1. BiScS<sub>2</sub> in C2/c, No. 15, (010) facet, 7.3 Å thick layer: r2SCAN+SOC (remark: doubtful: it includes the strain energy of another functional's geometry) surface energy γ 0.53 J m⁻²
2. MoNaF<sub>6</sub> in Fm-3m, No. 225, (001) facet, 4.2 Å thick layer: r2SCAN surface energy γ 0.06 J m⁻²
3. Ti<sub>3</sub>Sc in Cmcm, No. 63, (001) facet, 7.0 Å thick layer: PBEsol surface energy γ 1.88 J m⁻²
4. Ag<sub>2</sub>O<sub>3</sub> in Fdd2, No. 43, (110) facet, 12.1 Å thick layer: PET-MAD-S 1.6 (machine-learned potential) surface energy γ 1.57 J m⁻²
5. SrTcO3 in C2/m, (110) surface, 10.4 Å film: r2SCAN+rVV10 surface energy γ 1.03 J m⁻²
6. PdRh<sub>2</sub>Ru in P4/mmm, No. 123, (110) facet, 5.7 Å thick layer: HSE06 (remark: doubtful: it includes the strain energy of another functional's geometry) surface energy γ 2.52 J m⁻²
7. NiCu3 in P4/mmm, (110) surface, 8.8 Å film: PBEsol surface energy γ 2.07 J m⁻²
8. Ag<sub>4</sub>AuPd in C2/m, No. 12, (100) facet, 17.0 Å thick layer: AM05 (remark: doubtful: it includes the strain energy of another functional's geometry) surface energy γ 1.27 J m⁻²
9. AlAu<sub>6</sub>Pd<sub>2</sub> in C2/m, No. 12, (110) facet, 5.8 Å thick layer: PET-OMat-S (machine-learned potential) surface energy γ 0.94 J m⁻²
10. CoLa<sub>4</sub>Te<sub>2</sub> in I4/mmm, No. 139, (100) facet, 12.1 Å thick layer: HSE06 (remark: doubtful: it includes the strain energy of another functional's geometry) surface energy γ 0.54 J m⁻²
11. InIr in C2/m, No. 12, (100) facet, 12.0 Å thick layer: LDA (remark: doubtful: it includes the strain energy of another functional's geometry) surface energy γ 2.00 J m⁻²
12. RuNi2Cu in P4/mmm, (110) surface, 3.6 Å film: LDA surface energy γ 3.09 J m⁻²
13. NiNbHfSi<sub>2</sub> in C2/m, No. 12, (010) facet, 7.6 Å thick layer: r2SCAN surface energy γ 2.52 J m⁻²
14. PdIrSi<sub>2</sub> in P2<sub>1</sub>/m, No. 11, (010) facet, 10.5 Å thick layer: r2SCAN+SOC (remark: doubtful: it includes the strain energy of another functional's geometry) surface energy γ 1.93 J m⁻²
15. Zn<sub>2</sub>CuTa in P4mm, No. 99, (110) facet, 5.9 Å thick layer: vdW-DF-cx surface energy γ 2.39 J m⁻²
16. Al<sub>3</sub>PAs<sub>2</sub> in C2, No. 5, (100) facet, 11.9 Å thick layer: MACE-MPA-0 (machine-learned potential) surface energy γ 0.74 J m⁻²
17. CaSiN<sub>2</sub> in I-42d, No. 122, (110) facet, 5.5 Å thick layer: HSE06 surface energy γ 1.54 J m⁻²
18. Cu<sub>2</sub>Ag<sub>3</sub> in P4mm, No. 99, (110) facet, 6.1 Å thick layer: PET-MAD-S 1.6 (machine-learned potential) surface energy γ 1.20 J m⁻²
19. Ti3Rh in Cmcm, (001) surface, 13.1 Å film: PBEsol surface energy γ 2.23 J m⁻²
20. ScRbGeBr<sub>6</sub> in P312, No. 149, (11-20) facet, 14.0 Å thick layer: r2SCAN (remark: doubtful: it includes the strain energy of another functional's geometry) surface energy γ 0.13 J m⁻²
21. Cu3Au-type Ir<sub>3</sub>V, (311) facet, 5.7 Å thick layer: HSE12s (remark: doubtful: it includes the strain energy of another functional's geometry) surface energy γ 3.70 J m⁻²
22. In<sub>2</sub>ZnSc in Cmcm, No. 63, (001) facet, 12.4 Å thick layer: LDA (remark: doubtful: it includes the strain energy of another functional's geometry) surface energy γ 1.03 J m⁻²
23. CaZr4Zn5 in P4/mmm, (110) surface, 4.7 Å film: HSE06 (remark: doubtful: it includes the strain energy of another functional's geometry) surface energy γ 1.52 J m⁻²
24. Hg<sub>2</sub>CdS<sub>3</sub> in Imm2, No. 44, (100) facet, 6.2 Å thick layer: MACE-MPA-0 (machine-learned potential) surface energy γ 0.25 J m⁻²
25. ordered Mg<sub>0.25</sub>Cd<sub>0.75</sub>S<sub>0.75</sub>Se<sub>0.25</sub> in P3m1, No. 156, (11-20) facet, 6.2 Å thick layer: r2SCAN+SOC (remark: doubtful: it includes the strain energy of another functional's geometry) surface energy γ 0.47 J m⁻²
26. TaPd5Al4 in P4/mmm, (101) surface, 11.6 Å film: HSE12s (remark: doubtful: it includes the strain energy of another functional's geometry) surface energy γ 1.95 J m⁻²
27. ordered GaAs<sub>0.5</sub>Sb<sub>0.5</sub> in Pmn2<sub>1</sub>, No. 31, (100) facet, 8.3 Å thick layer: PET-MAD-S 1.6+D3(BJ) (machine-learned potential) surface energy γ 0.72 J m⁻²
28. ordered InP<sub>0.6</sub>As<sub>0.4</sub> in R-3m, No. 166, (11-20) facet, 7.8 Å thick layer: BEEF-vdW (remark: doubtful: it includes the strain energy of another functional's geometry) surface energy γ 0.52 J m⁻²
29. FeBi2 in I4/mcm, (101) surface, 10.9 Å film: HSE12 (remark: doubtful: it includes the strain energy of another functional's geometry) surface energy γ 0.35 J m⁻²
30. Rh<sub>2</sub>Cr<sub>2</sub>C in R-3m, No. 166, (10-11) facet, 9.3 Å thick layer: PBEsol surface energy γ 2.66 J m⁻²
31. KCN<sub>6</sub>O<sub>2</sub> in P-1, No. 2, (010) facet, 12.1 Å thick layer: HISS (remark: doubtful: it includes the strain energy of another functional's geometry) surface energy γ 0.09 J m⁻²
32. Ga<sub>2</sub>Ge<sub>2</sub>O<sub>7</sub> in P2<sub>1</sub>/c, No. 14, (010) facet, 4.9 Å thick layer: r2SCAN surface energy γ 0.85 J m⁻²